Simulation summary

SCAN+rVV10 gives rhombohedral LaNi2In in R-3m a density of states within about 0.2 eV of the Fermi level of 0.685 states/eV per atom and a mean Fermi velocity of 4.218 10⁵ m/s.
r²SCAN predicts that Y3Au2Ga in P4/mmm has a density of states within about 0.2 eV of the Fermi level of 0.527 states/eV per atom.